Task: estimate the TASK result for zinc-blende ZnS (F$\bar{4}$3m, no. 216).
Answer: calculated VBM–CBM gap 3.81 eV
Measurements on it find a band gap of 3.84 eV (β, zincblende).